DFT results

CsUH2Br8 [P-1] by r²SCAN+rVV10 shifted to the HSE06 gap => long-wavelength limit of the optical refractive index n∞ 1.88, high-frequency dielectric constant ε∞ 3.53, refractive index n (λ = 589 nm) 1.95, optical birefringence (λ → ∞) 0.079, optical birefringence at 589 nm 0.085, constringence 15